Simulation summary

Crystal & Symmetry & Theory & Result \\
\hline
VW3B4 & Pmm2 & DFT (r2SCAN) & interband contribution to ε2 at 3 eV 14; interband contribution to ε2 at 5 eV 13 \\
Y2PtZn16 intermetallic & No. 160 & DFT (r2SCAN) & interband contribution to ε2 at 0.5 eV 140; interband contribution to ε2 at 0.75 eV 69; interband contribution to ε2 at 1 eV 45; interband contribution to ε2 at 1.25 eV 32; interband contribution to ε2 at 1.5 eV 26; interband contribution to ε2 at 2 eV 18 \\
MgPd3Ga intermetallic & No. 63 & DFT (r2SCAN) & interband contribution to ε2 at 3 eV 7.7; interband contribution to ε2 at 5 eV 6.0 \\
LaSc2Zn6 intermetallic & No. 191 & DFT (r2SCAN) & interband contribution to ε2 at 0.5 eV 86; interband contribution to ε2 at 0.75 eV 46; interband contribution to ε2 at 1 eV 34; interband contribution to ε2 at 1.25 eV 27; interband contribution to ε2 at 1.5 eV 21; interband contribution to ε2 at 2 eV 14 \\
Sr2Ag2Al intermetallic & No. 43 & DFT (r2SCAN) & interband contribution to ε2 at 0.5 eV 44; interband contribution to ε2 at 0.75 eV 37; interband contribution to ε2 at 1 eV 37; interband contribution to ε2 at 1.25 eV 28; interband contribution to ε2 at 1.5 eV 25; interband contribution to ε2 at 2 eV 12 \\
scandium ruthenium gallium germanide (Sc3Ru3GaGe2) & No. 189 & DFT (r2SCAN) & interband contribution to ε2 at 3 eV 24; interband contribution to ε2 at 5 eV 7.7 \\
Hf3IrPd2Al3 & P-62m & DFT (r2SCAN) & interband contribution to ε2 at 3 eV 12; interband contribution to ε2 at 5 eV 11 \\
La2Ag2Sn intermetallic & No. 71 & DFT (r2SCAN) & interband contribution to ε2 at 0.5 eV 72; interband contribution to ε2 at 0.75 eV 35; interband contribution to ε2 at 1 eV 27; interband contribution to ε2 at 1.25 eV 18; interband contribution to ε2 at 1.5 eV 22; interband contribution to ε2 at 2 eV 15 \\
La8NSe4S3 & No. 166 & r2SCAN+rVV10 & interband contribution to ε2 at 0.5 eV 71; interband contribution to ε2 at 0.75 eV 46; interband contribution to ε2 at 1 eV 24; interband contribution to ε2 at 1.25 eV 10; interband contribution to ε2 at 1.5 eV 5.1; interband contribution to ε2 at 2 eV 2.1 \\
Sc2Pt9In intermetallic & No. 123 & DFT (r2SCAN) & interband contribution to ε2 at 3 eV 17; interband contribution to ε2 at 5 eV 8.2 \\
Nb6MoPt intermetallic & No. 200 & DFT (r2SCAN) & interband contribution to ε2 at 0.5 eV 103; interband contribution to ε2 at 0.75 eV 76; interband contribution to ε2 at 1 eV 71; interband contribution to ε2 at 1.25 eV 60; interband contribution to ε2 at 1.5 eV 42; interband contribution to ε2 at 2 eV 34 \\
YPd6Ge & P4/mmm & DFT (r2SCAN) & interband contribution to ε2 at 0.5 eV 24; interband contribution to ε2 at 0.75 eV 20; interband contribution to ε2 at 1 eV 23; interband contribution to ε2 at 1.25 eV 30; interband contribution to ε2 at 1.5 eV 31; interband contribution to ε2 at 2 eV 28 \\